{"formula": "CaIr2Ge2", "sg": "I4/mmm", "xc": "MACE-MPA-0 (machine-learned potential)", "lowest ω_opt(Γ) (< 0 if imaginary) [cm^-1]": 96.60}
{"formula": "In2HgCu2Se5", "sg": "Cm, #8", "xc": "r2SCAN meta-GGA", "mean separation ⟨d⟩ between selenium and its 4 closest neighbors [Å]": 2.556}
{"formula": "CGe13", "sg": "I-4m2, #119", "xc": "GFN1-xTB (tight binding)", "electronic DOS in a window of about ±0.4 eV centered on the Fermi energy [states/eV per atom]": 0.101}
{"formula": "InTi2N", "sg": "R-3m, #166", "xc": "GGA-PBEsol", "volume [Å^3/atom]": 14.1}
{"formula": "CdMg5S2Se2Te2", "sg": "P1, #1", "xc": "PET-OMAD-S (machine-learned potential)", "lowest ω_opt(Γ) (< 0 if imaginary) [cm^-1]": 40.42}
{"formula": "Heusler SnPd2Hf", "sg": "Fm-3m, #225", "xc": "MS2", "calculated band-gap energy [eV]": 0.00}
{"formula": "Ga2SiSe", "sg": "I-42d, #122", "xc": "r2SCAN0", "calculated minimum vertical band gap [eV]": 2.724}
{"formula": "Pt3TeS5", "sg": "Cm, #8", "case": "+3% uniaxial strain along [010]", "xc": "r2SCAN+D3(BJ)", "electronic DOS in a window of about ±0.2 eV centered on the Fermi energy [states/eV per atom]": 0.117, "elastic strain energy [meV per atom]": 8.065, "uniaxial stress σ (positive in tension) [GPa]": 4.434}
{"formula": "ScAgCuIn", "sg": "F-43m", "case": "+2% biaxial strain in the (001) plane", "xc": "HISS", "calculated band-gap energy [eV]": 0.00}
{"formula": "Al4SeS3", "sg": "Cm", "xc": "MACE-MPA-0+D3(BJ) (machine-learned potential)", "remark": "without LO-TO splitting", "highest phonon wavenumber at q = 0 (without LO–TO splitting) [cm^-1]": 427}
{"formula": "BSi2P", "sg": "I-42d, #122", "xc": "DFT-LDA", "CBM effective mass [m_0]": 0.31}
{"formula": "Al3InP3As", "sg": "Pmm2", "xc": "r2SCAN meta-GGA", "lowest ω_opt(Γ) (< 0 if imaginary) [cm^-1]": 78.80, "one-third of the trace of the high-frequency dielectric tensor": 8.055, "static refractive index n(0) averaged over directions": 2.838}
{"formula": "Cd2BaGe2", "sg": "I4/mmm, #139", "xc": "GGA-PBEsol", "calculated band-gap energy [eV]": 0.00}
{"formula": "ordered Zr0.5Ti0.5Te2", "sg": "C2/m, #12", "xc": "r2SCAN+D3(BJ)", "remark": "without LO-TO splitting", "highest phonon wavenumber at q = 0 (without LO–TO splitting) [cm^-1]": 247}
{"formula": "CuMoCo", "sg": "P4/nmm, #129", "xc": "EAM (force field)", "remark": "without LO-TO splitting", "highest phonon wavenumber at q = 0 (without LO–TO splitting) [cm^-1]": 233}
{"formula": "CuS", "sg": "P6_3mc, #186", "case": "+2.4% biaxial strain in the (0001) plane, other dimensions held", "xc": "r2SCAN meta-GGA", "calculated band-gap energy [eV]": 0.00}